Simulation summary

[r2SCAN] monoclinic Na2SnS3 (C2/c, monoclinic) (remark: without LO-TO splitting): highest optical phonon frequency at Γ = 328 cm^-1
[DD-RSH-CAM with spin-orbit coupling] orthorhombic CaHSeI (Ima2, orthorhombic): theoretical DD-RSH-CAM E_g(min. direct) − E_g(fundamental) = 0.35 eV
[HSE06] rhombohedral MgGaF3 (R3m, rhombohedral): theoretical min. direct gap = 4.89 eV
[r2SCAN] monoclinic ordered SrZr0.5Ti0.5O3 (P21/c, monoclinic): V/N = 13 Å3/atom
[r2SCAN] Fr2YAcS4 (P-3m1): ε(0) = 12
[HSE06] orthorhombic dirubidium oxide (Pnma, orthorhombic): theoretical min. direct gap = 3.39 eV
[r2SCAN, of the electrons alone, at long wavelengths] monoclinic Pb2SnF6 (P2/c, monoclinic): RI = 1.828, optical anisotropy Δn = 0.031
[r2SCAN+rVV10] rhombohedral potassium tin trichloride (R3c, rhombohedral): enthalpy of formation = -1.6 eV per atom